Computed values

## AuKS$_5$ (Ibam, no. 72)
HSE06@PBE results
computed E$_g$: 2.6 eV

## CuLaS$_2$ (P2$_1$/c, no. 14), +2% strain along the [010] axis, no transverse cell relaxation
GGA-PBE results
hole effective mass (harmonic mean over directions): 0.513 m0
strain energy per atom: 3.460 meV/atom
stress along the uniaxial loading direction (positive for tension): 2.556 GPa

## GaCuCl$_4$ (C2/m, no. 12)
PBE+D3(BJ) results
E$_{form}$: -0.9 eV per atom

## Sn3Si5 (P3m1), on the lattice of Ge3Si5
GGA-PBEsol results
electronic DOS in a window of about ±0.2 eV centered on the Fermi energy: 0.235 states/eV per atom

## SnAl$_2$BaO$_6$ (R32, no. 155)
MACE-MPA-0+D3(BJ) (machine-learned potential) results
remark: without LO-TO splitting
highest Γ-point phonon frequency: 740 1/cm

## Cd$_6$S$_5$Se (P3m1, no. 156)
GGA-PBEsol results
E$_{form}$: -0.6 eV per atom

## PTaO$_4$ (Cmmm, no. 65)
MACE-MPA-0+D3(BJ) (machine-learned potential) results
bulk modulus B$_0$: 168 GPa

## CoRuLi$_4$O$_6$ (C2, no. 5)
r²SCAN results
max. atomic spin moment m$_s$: 2.000 μ_B

## rock-salt lanthanum phosphide, +2.4% (001) biaxial strain, out-of-plane dimension fixed
RPBE results
remark: without LO-TO splitting
highest Γ-point phonon frequency: 165 1/cm

## Hf$_2$GeO$_6$ (Immm, no. 71)
r²SCAN results
remark: without LO-TO splitting
highest Γ-point phonon frequency: 694 1/cm

## Pt$_2$Ir (Immm, no. 71), +2% isotropic strain within the (001) plane
GGA-PBE results
cell length a: 2.855 Å
b: 3.992 Å
c: 8.194 Å
crystallographic density D$_x$: 20.71 g/cm^3
mean nearest-neighbour (NN) spacing: 2.720 Å
shortest bond length from Ir to its first coordination sphere: 2.742 Å

## HgTe (P3221), +1.5% biaxial strain in the (0001) plane
PET-MAD-S 1.6 (machine-learned potential) results
strain energy per atom: 0.772 meV/atom
mean biaxial stress (tension positive): 0.257 GPa

## ZrBa$_2$Si$_2$O$_8$ (P4bm, no. 100), -3% isotropic strain within the (001) plane
GGA-PBE results
CBM effective mass: 0.50 m0

## NbTaLi$_2$O$_6$ (C2/c, no. 15)
GGA-PBE results
remark: doubtful: it includes the strain energy of another functional's geometry
E − E(C2 ordering): -0.060 meV/atom

## Ni (Im-3m)
SCAN results
total magnetic moment per atom: 0.7 μB per atom
measured: Ni (bcc, Im-3m): saturation moment per atom 0.52 μB (film under 3.5 nm thick on GaAs(001))

## ordered Zr$_{0.5}$Ti$_{0.5}$Si (Pmn2$_1$, no. 31), -0.5% isotropic strain within the (001) plane
rev-vdW-DF2 results
electronic DOS in a window of about ±0.2 eV centered on the Fermi energy: 0.292 states/eV per atom